Simulation summary

Formula	Space group	System	Functional	Remark	Result
TiNbRh5Cu2Al5	P4mm, No. 99	-	optB88-vdW	doubtful: it includes the strain energy of another functional's geometry	energy of mixing from Ti2Rh5Cu2Al5 and Nb2Rh5Cu2Al5 in the P4mm structure 4.269 meV/atom
WMo3Te8	Imm2	neutral Te vacancy (site 4 of 4), 24-atom cell	rev-vdW-DF2	-	calculated widest gap near the Fermi level 0.225 eV; calculated gap between filled and empty levels 0.225 eV